4H-SiC (P6_3mc, no. 186), silicon vacancy (V(Si)), 4H polytype, charge -3, spin 1/2, on the quasi-cubic site of Si, about Cs symmetry, nucleus: C with 3 Si at 1.83 to 1.84 Å, with the most spin by PBEsol on HSE06 geometries (remark: a mean over unlike nuclei or directions) → A_iso(¹³C) 74.9 MHz, ¹³C anisotropic hyperfine parameter b (A∥ = a + 2b) 44.2 MHz, net unpaired spin inside the atomic Voronoi polyhedron 0.507 electrons